Computed values

Crystal  Symmetry  Case  Method  Remark  Result
pristine Co(0001)  -  C atom (in CH3Al; bonded to 3 H and Al) of reacted AlMe2Cl (split into CH3Al (on Co), CH3 (on Co) and Cl (on Co)), coverage 1.19 per nm²  r²SCAN on r²SCAN+rVV10 geometries  other products may be lower; the hole is probably overscreened in this small cell  C Bader charge (core-hole state, incl. hole charge) -1.36 e; ΔN_Bader of the adsorbate (core-hole state minus ground state, overestimates charge transfer) 0.90
Si(111), with one H on each top Si atom  -  C atom (in C2H5O2; bonded to H, 2 O and C) of reacted acetic acid (turned into C2H5O2 (with H from the slab, on Si)), coverage 0.87 per nm²  r²SCAN on r²SCAN+rVV10 geometries  other products may be lower  net Bader charge of the carbon atom in the ground state 1.04 e; C Bader charge (core-hole state, incl. hole charge) -0.06 e; ΔN_Bader of the adsorbate (core-hole state minus ground state, overestimates charge transfer) 0.17
Mo(110), with half a layer of O in threefold hollows (2×1)  -  C atom (bonded to 2 H, C and S) of intact adsorbed BuSH, coverage 0.89 per nm²  r²SCAN on r²SCAN+rVV10 geometries  at best metastable, as a reacted form is lower  net Bader charge of the carbon atom in the ground state -0.12 e; C Bader charge (core-hole state, incl. hole charge) -1.09 e; ΔN_Bader of the adsorbate (core-hole state minus ground state, overestimates charge transfer) 0.56
α-cristobalite SiO2(101) with 4.9 Q³ silanols/nm²  -  C atom (in C3H7O2Si; bonded to H and 2 O) of the adsorbed product of the step O-SiMe2(NMe2)* + HCOOH → O-SiMe2(O2CH)* + HNMe2 (earlier: SiMe2(NMe2)2 binds at O-H and loses NMe2 as HNMe2), coverage 0.61 per nm²  r²SCAN on r²SCAN+rVV10 geometries  the product may have lower forms  net Bader charge of the carbon atom in the ground state 1.68 e
bare Ir(111)  -  C atom (in C14H17Ru; bonded to H, 2 C and Ru; one of 7 alike) of the adsorbed product of the step Ru(EtCp)2 → C14H17Ru* + H* (Ru(EtCp)2 dissociates at a C-H bond of an ethyl's CH3), coverage 0.98 per nm²  r²SCAN on r²SCAN+rVV10 geometries  the product may have lower forms; a charge-transfer final state, so the main line may lie higher  C Bader charge (core-hole state, incl. hole charge) -1.21 e; ΔN_Bader of the adsorbate (core-hole state minus ground state, overestimates charge transfer) 0.59
bare cubic TaN(100), distorted  -  C atom (in C3H9Si; bonded to 3 H and Si; one of 3 alike) of reacted SiMe3(NMe2) (split into C3H9Si (on N) and C2H6N (on Ta)), coverage 0.65 per nm²  r²SCAN on r²SCAN+rVV10 geometries  the thin slab distorts; the surface is metastable, as it has a lower form; other products may be lower  net Bader charge of the carbon atom in the ground state -0.74 e; C Bader charge (core-hole state, incl. hole charge) -1.43 e; ΔN_Bader of the adsorbate (core-hole state minus ground state, overestimates charge transfer) 0.42; initial-state ΔBE(C 1s) range across like atoms (max − min) 0.15 eV
Ta  Im-3m, cubic  carbon interstitial at a coherent twin boundary (CTB) lying on (112), after sliding sideways from the ideal structure  r2SCAN  -  Bader charge on C at the most stable fault site -2.00 e; dNN(C), lowest-energy fault site 2.028 angstrom; Bader charge on C in the bulk-like region far from the fault -1.97 e; distance between C and its closest neighboring atom, far from the fault 1.976 angstrom; relaxation volume at a bulk-like site far from the fault plane 8.6 Å³
clean (001)-oriented C54 TiSi2 surface  -  C atom (bonded to 3 H and Si; one of 3 alike) of intact adsorbed SiHMe3, coverage 0.64 per nm²  r²SCAN on r²SCAN+rVV10 geometries  the thin slab distorts; the surface is metastable, as it has a lower form; at best metastable, as a reacted form is lower  net Bader charge of the carbon atom in the ground state -0.80 e; initial-state ΔBE(C 1s) range across like atoms (max − min) 0.06 eV
4H-SiC  -  C_i–H_i, 4H polytype, charge -1, on the C site with 4 Si at 1.88 to 1.90 Å  r2SCAN  -  Bader partial charge q on one carbon atom lying 2.4 Å from the defect center -2.70 e; Bader partial charge q on one silicon atom lying 2.5 Å from the defect center 2.71 e; Bader partial charge q on one silicon atom lying 2.6 Å from the defect center 2.70 e; Bader partial charge q on one carbon atom lying 2.6 Å from the defect center -2.69 e; Bader partial charge q on one silicon atom lying 2.8 Å from the defect center 2.72 e; Bader partial charge q on one carbon atom lying 2.9 Å from the defect center -2.73 e
bare monoclinic-phase HfO2 (-111) substrate  -  C atom (in C6H18HfN3; bonded to 3 H and N; one of 6 alike) of the adsorbed product of the step Hf(NMe2)4 → Hf(NMe2)3* + NMe2*, coverage 0.76 per nm²  r²SCAN on r²SCAN+rVV10 geometries  the product may have lower forms  net Bader charge of the carbon atom in the ground state 0.44 e; C Bader charge (core-hole state, incl. hole charge) -0.74 e; ΔN_Bader of the adsorbate (core-hole state minus ground state, overestimates charge transfer) 0.21; initial-state ΔBE(C 1s) range across like atoms (max − min) 0.55 eV
clean RuAl(110)  -  C atom (in C2H5S; bonded to 2 H, C and S) of reacted EtSH (split into C2H5S (on Ru) and H (on Ru)), coverage 1.00 per nm²  r²SCAN on r²SCAN+rVV10 geometries  other products may be lower  net Bader charge of the carbon atom in the ground state -0.13 e; C Bader charge (core-hole state, incl. hole charge) -1.08 e; ΔN_Bader of the adsorbate (core-hole state minus ground state, overestimates charge transfer) 0.63
hydroxylated monoclinic ZrO2(-111), with 4.5 bridging OH per nm²  -  C atom (bonded to O and Mo; one of 6 alike) of intact adsorbed Mo(CO)6, coverage 0.75 per nm²  r²SCAN on r²SCAN+rVV10 geometries  -  net Bader charge of the carbon atom in the ground state 0.93 e; initial-state ΔBE(C 1s) range across like atoms (max − min) 0.17 eV
Ru(0001) with a quarter monolayer of atomic oxygen adsorbed at hcp hollows in a (2×2) arrangement  -  C atom (bonded to H and 2 C; one of 3 alike) of intact adsorbed MgCp2, coverage 0.99 per nm²  r²SCAN on r²SCAN+rVV10 geometries  partly dissociated, with a bond stretched by over 18%  net Bader charge of the carbon atom in the ground state -0.07 e; C Bader charge (core-hole state, incl. hole charge) -1.24 e; ΔN_Bader of the adsorbate (core-hole state minus ground state, overestimates charge transfer) 0.56; initial-state ΔBE(C 1s) range across like atoms (max − min) 0.36 eV
hydroxylated bixbyite In2O3(111), with 3.4 bridging OH per nm²  -  C atom (in C6H6N; bonded to H and 2 C; one of 5 alike) of the adsorbed product of the step OH* + aniline → NHPh* + H2O, coverage 0.56 per nm²  r²SCAN on r²SCAN+rVV10 geometries  the product may have lower forms  net Bader charge of the carbon atom in the ground state -0.14 e; C Bader charge (core-hole state, incl. hole charge) -1.29 e; ΔN_Bader of the adsorbate (core-hole state minus ground state, overestimates charge transfer) 0.25; initial-state ΔBE(C 1s) range across like atoms (max − min) 0.52 eV
clean TiN(100)  -  C atom (bonded to H and 2 N) of intact adsorbed imidazole, coverage 0.86 per nm²  r²SCAN on r²SCAN+rVV10 geometries  the hole is probably overscreened in this small cell  C Bader charge (core-hole state, incl. hole charge) -0.31 e; ΔN_Bader of the adsorbate (core-hole state minus ground state, overestimates charge transfer) 0.99
clean Si-Co-Si trilayer-terminated CoSi2(111)  -  C atom (bonded to O and Co; C-O 1.14 Å, C-Co 1.75 Å) of intact adsorbed Co(CO)3(NO), coverage 0.91 per nm²  r²SCAN on r²SCAN+rVV10 geometries  at best metastable, as a reacted form is lower  net Bader charge of the carbon atom in the ground state 0.97 e; C Bader charge (core-hole state, incl. hole charge) 0.31 e; ΔN_Bader of the adsorbate (core-hole state minus ground state, overestimates charge transfer) 0.86
β-Si3N4 (0001) with surface densities of 6.0 nm⁻² for NH2 and 6.0 nm⁻² for NH  -  C atom (in C9H24HfN3; bonded to 3 H and N; C-N 1.45 Å) of the adsorbed product of the step N-H* + Hf(NEtMe)4 → N-Hf(NEtMe)3* + HNEtMe, coverage 0.67 per nm²  r²SCAN on r²SCAN+rVV10 geometries  the product may have lower forms  net Bader charge of the carbon atom in the ground state 0.37 e; C Bader charge (core-hole state, incl. hole charge) -0.77 e; ΔN_Bader of the adsorbate (core-hole state minus ground state, overestimates charge transfer) 0.12
pristine am-InGaZnO4 surface  -  C atom (in C6H18N3Si; bonded to 3 H and N; C-N 1.45 Å; one of 5 alike) of reacted SiH(NMe2)3 (split into C6H18N3Si (on O and Zn) and H (on Ga)), coverage 0.86 per nm²  r²SCAN on r²SCAN+rVV10 geometries  one small patch, and a learned potential made the glass; other products may be lower  net Bader charge of the carbon atom in the ground state 0.40 e; C Bader charge (core-hole state, incl. hole charge) -0.74 e; ΔN_Bader of the adsorbate (core-hole state minus ground state, overestimates charge transfer) 0.10; initial-state ΔBE(C 1s) range across like atoms (max − min) 0.52 eV
pristine Al(111)  -  C atom (bonded to 3 H and Al; one of 2 alike) of intact adsorbed AlMe2Cl, coverage 0.91 per nm²  r²SCAN on r²SCAN+rVV10 geometries  -  net Bader charge of the carbon atom in the ground state -0.71 e; C Bader charge (core-hole state, incl. hole charge) -1.38 e; ΔN_Bader of the adsorbate (core-hole state minus ground state, overestimates charge transfer) 0.59
bare (0001)-oriented slab of hexagonal La2O3  -  C atom (in C2H6N; bonded to 3 H and N, and to La of the surface; C-N 1.45 Å, C-surface La 3.11 Å) of the adsorbed product of the step Hf(NMe2)4 → Hf(NMe2)3* + NMe2*, coverage 0.83 per nm²  r²SCAN on r²SCAN+rVV10 geometries  the product may have lower forms  net Bader charge of the carbon atom in the ground state 0.35 e
pristine Rh(111)  -  C atom (bonded to 2 H and C, and to Rh of the surface; one of 2 alike) of intact adsorbed C2H4, coverage 1.01 per nm²  r²SCAN on r²SCAN+rVV10 geometries  -  net Bader charge of the carbon atom in the ground state -0.15 e; C Bader charge (core-hole state, incl. hole charge) -1.18 e; ΔN_Bader of the adsorbate (core-hole state minus ground state, overestimates charge transfer) 0.73
gaseous 2,4-dimethyl-1,3-pentadiene (Hdmpd)  -  C atom (bonded to 2 H and C), isolated molecule  r²SCAN on r²SCAN+rVV10 geometries  -  net Bader charge of the carbon atom in the ground state 0.02 e; C Bader charge (core-hole state, incl. hole charge) -1.22 e
pristine W(110)  -  C atom (in C5H15N2Si; bonded to 3 H and N; one of 4 alike) of reacted SiMe2(NMe2)2 (split into C5H15N2Si (on W) and CH3 (on W)), coverage 0.88 per nm²  r²SCAN on r²SCAN+rVV10 geometries  other products may be lower  net Bader charge of the carbon atom in the ground state 0.35 e; initial-state ΔBE(C 1s) range across like atoms (max − min) 0.65 eV
gaseous pyridine  -  C atom (bonded to H and 2 C; the higher in binding energy of 2 such), isolated molecule  r²SCAN on r²SCAN+rVV10 geometries  -  net Bader charge of the carbon atom in the ground state 0.04 e; C Bader charge (core-hole state, incl. hole charge) -1.23 e
gaseous benzenethiol (PhSH)  -  C atom (bonded to H and 2 C; C-C 1.39 to 1.40 Å; one of 2 alike), isolated molecule  r²SCAN on r²SCAN+rVV10 geometries  -  net Bader charge of the carbon atom in the ground state 0.03 e; C Bader charge (core-hole state, incl. hole charge) -1.21 e
clean AlN(10-10)  -  C atom (in C2H3O2; bonded to 2 O and C) of reacted acetic acid (split into C2H3O2 (on Al) and H (on N)), coverage 1.08 per nm²  r²SCAN on r²SCAN+rVV10 geometries  other products may be lower  net Bader charge of the carbon atom in the ground state 1.63 e
gaseous bis(ethylcyclopentadienyl)ruthenium (Ru(EtCp)2)  -  C atom (bonded to H, 2 C and Ru; the higher in binding energy of 2 such; one of 4 alike), isolated molecule  r²SCAN on r²SCAN+rVV10 geometries  -  net Bader charge of the carbon atom in the ground state -0.15 e; C Bader charge (core-hole state, incl. hole charge) -1.19 e
bare NiSi (010) substrate (Pnma axes, b < a, c)  -  C atom (in CH3; bonded to 3 H, and to Si of the surface; 1.9 Å above the adsorbate-free surface's top heavy atom) of reacted GaMe3 (split into CH3Ga (on Ni and Si) and 2 × CH3 (on Si)), coverage 0.89 per nm²  r²SCAN on r²SCAN+rVV10 geometries  the thin slab distorts; the surface is metastable, as it has a lower form; other products may be lower  net Bader charge of the carbon atom in the ground state -0.67 e; C Bader charge (core-hole state, incl. hole charge) -1.42 e; ΔN_Bader of the adsorbate (core-hole state minus ground state, overestimates charge transfer) 0.48
gaseous tris(acetylacetonato)gallium (Ga(acac)3)  -  C atom (bonded to 3 H and C; one of 6 alike), isolated molecule  r²SCAN on r²SCAN+rVV10 geometries  -  net Bader charge of the carbon atom in the ground state 0.17 e; C Bader charge (core-hole state, incl. hole charge) -1.15 e
sapphire (Al2O3)  -  C_O–N_O, charge -1, atom: C with 1 N at 1.85 Å and 4 Al at 1.90 to 2.08 Å, part of the defect  r2SCAN  -  net Bader charge on C in the ground state -1.94 e
pristine Pt(111)  -  C atom (in C8H10O2Ru; bonded to 3 C and Ru; one of 2 alike) of the adsorbed product of the step Ru(dmbd)(CO)3 → Ru(dmbd)(CO)2* + CO* (dmbd = 2,3-dimethylbutadiene), coverage 0.94 per nm²  r²SCAN on r²SCAN+rVV10 geometries  the program warned about the relaxation's electronic state; the product may have lower forms; a charge-transfer final state, so the main line may lie higher  C Bader charge (core-hole state, incl. hole charge) -1.21 e; ΔN_Bader of the adsorbate (core-hole state minus ground state, overestimates charge transfer) 0.83